DFT results

Crystal; Space group; Functional; Average electron effective mass [m_e]
At1 Br5 Fr2 Nb1; I4mm; r2SCAN+rVV10; 2.20
Rb3Pr2NdO6; C2/m; DFT (r2SCAN); 0.62
F29 O20 Pb12 Ta9; I4/m; DFT (r2SCAN); 2.60
O10 Sr1 V4; Cm; r2SCAN+U; 3.40
C16H16NOP; P2_1; r2SCAN+rVV10; 17.00
Cl7 Cs2 Rb1 Sr2; I4/mmm; r2SCAN+rVV10; 0.45
Cs1 H1 O8 P2 Zn2; Cmce; DFT (r2SCAN); 0.52
Co1 O5 Ra1 Sr2; I4/mcm; r2SCAN+U; 8.50
Am1 Cr1 O3; Pnma; r2SCAN+U; 6.00
Ra2Mn2OSe2F2; I4/mmm; DFT (r2SCAN); 0.83
Li3 Nb2 O6 V1; C2/m; r2SCAN+U; 2.30
C14H8ClCrHgNO3; P2_1; r2SCAN+rVV10; 3.60